Simulation summary

non-crystalline In–Ga–Zn oxide with [In]:[Ga]:[Zn] = 1:1:2, Zn atom (bonded to 4 O; 2.95 Å from the defect) at an O vacancy (charge +2; the missing O was bonded to 1 Ga and 3 Zn; nearest metals Zn at 2.1 Å, Zn at 2.3 Å, Ga at 2.9 Å, Zn at 2.9 Å and Zn at 3.4 Å) / r2SCAN (remark: such values missed their lab check; a learned potential made the glass; the sign means little, as η is near 1) / ⁶⁷Zn quadrupolar coupling constant C_Q -27.2 MHz / electric-field-gradient (EFG) asymmetry η 0.96
the aqueous cleavage of the Si-N bond of Si(NH2)2-NH in the ring Si(NH2)2NH(SiH2NH)3 (a cluster model of silicon nitride) by F⁻, 3 further explicit waters, etchant at 1 mol/L, associative path / ωB97M-V/SMD//B3LYP-D4 (remark: this method missed its lab check; ωB97M-V's Si-N barriers are far below those from measured etch rates) / contribution of the gas-phase electronic energy to Δ‡G at T = 25 °C -42.3 kJ mol⁻¹ / ΔΔG‡_solv (continuum model, 25 °C) 56.9 kJ mol⁻¹ / ZPE contribution to ΔG‡ at 25 °C 7.9 kJ mol⁻¹ / thermal enthalpy term in the activation free energy at 25 °C -7.2 kJ mol⁻¹ / activation entropy term −TΔS‡ at 25 °C 73.5 kJ mol⁻¹
ZrCpCl3 + AlI3 → ZrCpCl2 + AlClI3 reaction on Al-terminated ZrAl3(110) in the D0_23 structure, all species adsorbed / r²SCAN+rVV10//rev-vdW-DF2 (remark: the same calculation in rev-vdW-DF2 missed its lab check; the saddle has no imaginary mode on a rigid slab; the saddle is mainly another motion than the bond's breaking; further bonds break past the saddle; the top lies below the separated reactants or products) / activation energy relative to the separately adsorbed reactants 0.40 eV
H_fcc/Ru(0001) at θ_H = 1, surface Ru atom (bonded to 3 H and 9 Ru, and to Si of the adsorbate; 0.2 Å above the adsorbate-free surface's top heavy atom) beside intact adsorbed SiH2, adsorbed at an areal density of 0.99/nm² / r²SCAN+rVV10 (remark: a bond of the surface opens) / shortest Ru–H bond 1.72 Å / longest Ru–H bond length 1.85 Å / lower end of the Ru–Ru bond-length range 2.69 Å / largest bonded Ru–Ru distance 2.75 Å / substrate–adsorbate bond distance d(Ru–Si) 2.52 Å
adsorbate-free β-Si3N4(0001), O atom (bonded to H and O; donating an H bond to N) of intact adsorbed H2O2, adsorbed at an areal density of 0.67/nm² / PBEsol ΔSCF on r²SCAN+rVV10 geometries (remark: its lab check passed, but had no case like this; the surface is metastable, as it has a lower form; at best metastable, as a reacted form is lower; less sure, as electrons probably drifted into a level that the hole pulls down) / O 1s binding energy (referenced to the vacuum level of the adsorbate-free surface, calibrated to one measured line) 538.03 eV
Ga-N bond breaking by HF(aq) in GaN modeled as a Ga(NH2)2(NH3)-NHGa(NH2)2(NH3) cluster, 1 M etchant, 3 more waters treated explicitly, bond from the metal to the incoming group forms first / ωB97M-V/C-PCM//B3LYP-D4 (remark: this method missed its lab check; the change with temperature is unreliable; the metal has fewer neighbors than in many solids, so may react far more easily than its film; the metal may hold too few waters; ωB97M-V's barriers on metals are below measured ones; forms with a further bridge, which can be much lower, were left out) / common logarithm of the transition-state theory (TST) rate per bond per second in 1 molar etchant at 80 °C 3.3
hydroxylated wz-ZnO(0001) (5.6 μ-OH nm⁻²), C atom (in C4H10Al; bonded to 3 H and C; 4.0 Å above the adsorbate-free surface's top heavy atom) of reacted AlEt3 (split into C4H10Al (on O) and C2H5 (on Zn)), adsorbed at an areal density of 0.92/nm² / HSE06 ΔSCF on r²SCAN+rVV10 geometries (remark: its lab check passed, but had no case like this; the slab has an unscreened polarization field; the slab's own field lowers the top's lines by roughly 0.2 eV against the substrate's; other products may be lower) / C 1s binding energy (referenced to the vacuum level of the adsorbate-free surface, calibrated to one measured line) 287.91 eV
Ni(CO)4(ads) → Ni(CO)3(ads) + CO(ads) on δ-Ni2Si(100) with Ni termination, axes b < a < c / harmonic transition-state theory on optB88-vdW//rev-vdW-DF2 (remark: the same calculation in rev-vdW-DF2 missed its lab check on barriers; it probably has a faster way to split; no saddle, as the path falls straight to the products) / decadic logarithm of the forward rate coefficient in s⁻¹ at 200 °C 9.9 / decadic logarithm of the forward rate coefficient in s⁻¹ at 300 °C 10.2 / decadic logarithm of the forward rate coefficient in s⁻¹ at 400 °C 10.5 / log10(k_rev/s⁻¹) at 300 °C, per site at unit coverages -4.7 / log10 of the reaction probability per incident gas molecule at 300 °C 0.0
orthorhombic Hf0.5Zr0.5O2 MIM structure (W(001) electrodes, O excess of 6.0 atoms/nm²), O atom (bonded to 2 Zr at 2.06 to 2.49 Å and 2 Hf at 2.16 to 2.23 Å; 2.3 Å from the defect's centre; 4.3 Å into the orthorhombic Hf0.5Zr0.5O2 from the electrode's outer plane that the polarization points towards) at an O vacancy (2.1 Å into the orthorhombic Hf0.5Zr0.5O2 from the electrode's outer plane that the polarization points towards) in a stack / LAK ΔSCF on r²SCAN geometries (remark: atoms' shifts narrowly missed their lab check; one small model of the interface; the stack has a lower, rebuilt form) / O 1s core-level shift relative to the same atom in the defect-free structure 0.55 eV
WF6 adsorbed on AlN(10-10), with one F on each top Al and one H on each top N, not dissociated, surface concentration 1.08E14 cm-2 / ωB97M-V//r²SCAN+rVV10 (remark: not checked against measurements) / adsorption energy, negative when adsorption is favourable -0.45 eV
P-on-In defect near the interface of Al2O3 on an In-terminated InP(001) substrate, 3.0 Å deep in InP, measured from interface 1 (upper cation-terminated (001) face of InP against Al2O3), 4 P neighbours / r2SCAN (remark: one site in one model; one charge is only metastable; includes a wider rearrangement of the stack; not converged with the cell's size; the same calculation in HSE06 missed its lab check) / Et − Ev (+1/0), InP -0.03 eV
gaseous RuH(hfac)(CO)2, name: dicarbonyl(hexafluoroacetylacetonato)hydridoruthenium / G0W0@ωB97X-D3(BJ)//ωB97X-D3(BJ) (remark: not checked against measurements) / binding energy of the occupied level numbered 1 from the HOMO, degenerate sets counted once 9.5 eV / binding energy of the occupied level numbered 2 from the HOMO, degenerate sets counted once 9.9 eV / binding energy of the occupied level numbered 3 from the HOMO, degenerate sets counted once 10.5 eV / binding energy of the occupied level numbered 4 from the HOMO, degenerate sets counted once 11.5 eV / binding energy of the occupied level numbered 5 from the HOMO, degenerate sets counted once 12.5 eV / binding energy of the occupied level numbered 6 from the HOMO, degenerate sets counted once 12.8 eV
CdTe (cadmium telluride), Te-site Cl adjacent to a Cd-site vacancy, charge state -1, C_3v symmetry / HSE06 at r²SCAN's lattice / average Cl–Cd bond length (3 bonds of the defect Cl, 64-site supercell, single k-point) 2.761 Å
free-standing SnO2(110) thin film (rutile, P42/mnm, 6 cation layers), 2×1 in-plane supercell, bare slab, 2 Al replacing Sn plus 1 O vacancy in a 43 Å² cell, dopants in the film's middle layers / r²SCAN+rVV10 (remark: not checked against measurements) / mean change on doping in the bond vectors of cation layer 1, counted from the surface, mean of both faces 0.03 Å / mean change on doping in the bond vectors of cation layer 2, counted from the surface, mean of both faces 0.05 Å / mean change on doping in the bond vectors of cation layer 3, counted from the surface, mean of both faces 0.31 Å
amorphous Ta2O5, reaction Ta-O + H2S → Ta-SH + H-O of one molecule with one Ta-O bond, at one 1.9 Å bond picked as typical, with the attacked Ta bonded to 6 O, and the leaving O to 2 Ta at an angle of 141° to the bond / r²SCAN+rVV10 (remark: a learned potential made the glass; other bonds change too; the attacked bond doesn't fully break) / ZPE(TS) − ZPE(free gas) − ZPE(empty glass) 0.05 eV / ZPE correction to the reaction energy (from the gas-phase molecule and pristine glass) 0.20 eV
a-InZnO (In:Zn = 1:1), In atom (bonded to 5 O; 3.93 Å from the defect) at interstitial H (charge -1; as H on metal; nearest metals Zn at 1.7 Å, In at 1.9 Å, Zn at 2.9 Å, Zn at 3.3 Å and Zn at 3.4 Å) / LAK on r²SCAN geometries (remark: such values missed their lab check, which had only other elements; a learned potential made the glass; usually not the lowest form at this charge; includes a lasting rearrangement of the glass) / ¹¹⁵In NMR quadrupolar coupling parameter C_Q -165 MHz
rocksalt MgO/BeO (001) superlattice, 2 and 1 cation planes in turn, stress-free, space group Cm / r²SCAN+rVV10 (remark: not checked against measurements; the rock-salt cell is probably only metastable; functionals give different forms of the rock-salt cell) / average bond length at the Mg sites 2.059 Å / shortest nearest-neighbour bond length at Mg sites 1.992 Å / effective number of neighbours coordinating magnesium 5.4 / maximum Mg displacement from the ideal position 0.33 Å / average bond length at the Be sites 1.583 Å / shortest nearest-neighbour bond length at Be sites 1.575 Å
h-boron nitride, B-site Be adjacent to interstitial H, at the measured lattice, charge 0, Cs symmetry, local vibrational mode: the only one, mainly a stretch of N-H / RPBE / harmonic frequency 3254 cm⁻¹
α-As2Te3 (C2/m), interstitial K / r²SCAN+rVV10 (remark: this charge state isn't settled) / nearest-neighbour distance dNN of K (neighbour: As), charge +1 2.92 Å
corundum (alumina), O-site N, net spin moment: 0 μB for charge +3, 1 μB for charge +2 / HISS (remark: it has rearranged away from the named sites; a lower electronic state was found; such values missed their lab check) / free-to-bound emission linewidth at 0 K (electron capture in charge state +3) 1.13 eV
AlH(CH3)2(ads) → Al(CH3)2(ads) + H(ads) on Al3Ti(110) (Al termination, Br precoverage 8.6 nm⁻²), periodic surface cell of 1.4 square nanometres / rev-vdW-DF2 (remark: this method missed its lab check on clean surfaces' barriers; the surface itself rearranges; the layer rearranges into a lower form than its reference; an adsorbed state may be short-lived; the layer has a lower arrangement that the search missed; counts from the reactant's rearranged layer; may include a further rebuilding of the surface; a lower path, on which other bonds change too, may exist) / activation energy from the adsorbed reactant 0.40 eV
Cu(111) loaded with 9.1 Cl per nm², starting from the bare surface, one impact of a neutral 15 eV Ar atom, projectile launched perpendicular to the surface, aimed to miss chlorine at height 1.6 Å by 0.84 Å and copper at depth 0.4 Å by 0.17 Å, 0 K substrate, negative depths lie above the highest host atom / r²SCAN molecular dynamics (remark: one trajectory, not a mean) / instantaneous depth of the bombarding particle 1.3 fs into the trajectory -5.16 Å / instantaneous depth of the bombarding particle 8.9 fs into the trajectory -4.51 Å / instantaneous depth of the bombarding particle 16.6 fs into the trajectory -3.86 Å / instantaneous depth of the bombarding particle 24.9 fs into the trajectory -3.22 Å / instantaneous depth of the bombarding particle 31.1 fs into the trajectory -2.86 Å / instantaneous depth of the bombarding particle 38.7 fs into the trajectory -2.57 Å
4H-SiC (P63mc), S on C's site next to Sc on Si's site, in its lowest form at each charge / HSE06 (remark: not checked against measurements) / ΔV_rel (q = +1, EF = EV) 17.9 Å³ / V_rel (q = +1, EF = CBM) 18.2 Å³ / biaxial strain coefficient of the formation energy ((001) plane, tensile strain positive) in charge state +1, Fermi energy at the valence-band maximum -656 meV/% / rate of change of formation energy with axial tensile strain, stress applied along [100] only, charge +1, electron chemical potential at the valence band maximum -260 meV/%
amorphous In-Ga-Zn oxide (In:Ga:Zn = 10:1:1), Zn atom (neighbours O at 1.94, 1.94, 1.96 and 2.17 Å; nearest metal In at 2.97 Å; 2.18 Å from the defect) at an O vacancy (charge +2; the missing O was bonded to 2 In and 2 Zn; nearest metals Zn at 2.2 Å, In at 2.3 Å, In at 2.5 Å, Zn at 2.5 Å and In at 3.4 Å) / HSE06 ΔSCF on r²SCAN geometries (remark: not checked against measurements; a learned potential made the glass; without the cell's charged background, about 0.2 eV higher per unit of positive charge) / Zn 2p binding energy relative to the average for zinc in the defect-free film 0.38 eV
amorphous InGaZnO4 quenched at 270 K/ps, O atom (neighbours Ga at 1.81 Å (which has 4 O), In at 2.07 Å (5 O), In at 2.14 Å (4 O); 4.47 Å from the defect) at an O vacancy holding one H (charge 0; as H on metal; the missing O was bonded to 2 In and 1 Zn; nearest metals In at 2.0 Å, Zn at 2.1 Å, In at 2.6 Å, Ga at 3.2 Å and Ga at 3.3 Å) / LAK on r²SCAN geometries (remark: not checked against measurements; a learned potential made the glass; it may ionize in a larger cell; this form is never the stable one in HSE06) / isotropic component of the ¹⁷O hyperfine tensor -64.8 MHz / principal value of A(¹⁷O) with the smallest magnitude -57.8 MHz / ¹⁷O hyperfine tensor eigenvalue of second-largest magnitude -58.2 MHz / largest-magnitude principal value of the ¹⁷O hyperfine tensor -78.3 MHz
clean TiO2 anatase (101), reaction SiCl3* → SiCl2* + Cl* (further dissociation; following Si2Cl6 → SiCl3* + SiCl3*; the grafted Si is bonded to one O of the surface; SiCl3 = trichlorosilyl), 1.16 nm² simulation cell / RPBE//r²SCAN+rVV10 (remark: not checked against measurements; other bonds change too) / Ea (relative to the path's starting point) 1.83 eV / activation energy of the reverse reaction 1.08 eV
interstitial Sn in amorphous NbN, initially placed in the largest voids and relaxed, averaged over sites / r2SCAN (remark: not checked against measurements; a learned potential made the glass; an estimate, as the glass settled further at some sites; the glass settled further at some sites) / solution energy referenced to bulk Sn 2.04 eV
GaAs (gallium arsenide), As antisite on the Ga site adjacent to Ga-site B, charge +1, spin 1/2, about Cs symmetry, nucleus: As with 1 B at 2.14 Å and 3 Ga at 2.49 Å, 3.43 Å from the atom with the most spin / HSE06 (remark: the isotropic part lacks core polarization; in a test radical the isotropic part was over 25% off the all-electron value) / smallest-magnitude principal value of the ⁷⁵As hyperfine tensor 82.2 MHz / principal HFCC A(⁷⁵As), intermediate in magnitude 86.4 MHz / ⁷⁵As hyperfine principal component Azz (largest in magnitude) 102 MHz
O interstitial near the amorphous Al2O3/amorphous SiO2 interface, defect bonded to 1 Al and 1 Si at q = +1 and to 1 Al and 1 Si at q = -2, located in amorphous SiO2 0.7 Å from interface 2 / HSE06 (remark: one site in one model; the defect moves or rebonds away from this site; its depth differs with its charge; this method missed its lab check) / effective correlation energy U_eff at charge state 0 1.55 eV / effective correlation energy U_eff at charge state -1 0.27 eV
the reaction MoO2Br2* → MoOBr2* + O* on Si-terminated Mo3Si(110) precovered with 7.4 Cl per nm², 1.35 nm² cell / RPBE//rev-vdW-DF2 (remark: the saddle has no imaginary mode on a rigid slab; the layer rearranges into a higher form than its reference, and a lower one may exist; it binds differently on the clean surface) / difference in gas-referenced transition-state energy between the covered and clean surfaces (covered − clean) 2.70 eV
a-InGaO (In:Ga = 1:1), In atom (with a share of the trapped electrons; neighbours O at 2.06, 2.11 and 2.24 Å; nearest metal In at 2.79 Å; 4.55 Å from the defect) at interstitial H (charge -1; as a hydroxyl; nearest metals Ga at 2.3 Å, Ga at 2.6 Å, In at 2.6 Å, Ga at 2.7 Å and In at 2.7 Å) / r2SCAN (remark: such values missed their lab check, which had only other elements; a learned potential made the glass; metals trap two of the electrons, and in HSE06 such forms are almost never as stable as charge +1; includes a lasting rearrangement of the glass) / ¹¹⁵In NMR quadrupolar coupling parameter C_Q 410 MHz / electric-field-gradient (EFG) asymmetry η 0.32
H/Si(100)-(2×1) with H-Si-Si-H dimers, etch step (*Si)2(*SiH)Si• + IF5(g) → (*Si)2(*SiH)SiF + IF4(g) (the dangling bond taking F from IF5), lateral cell size: 1.18 nm² / rev-vdW-DF2//r²SCAN+rVV10 (remark: not checked against measurements; other bonds change too) / reaction energy from separated reactants to separated products -1.92 eV / final-state energy relative to the separated reactants (products still adsorbed) -3.22 eV / desorption energy of the gas-phase product 1.31 eV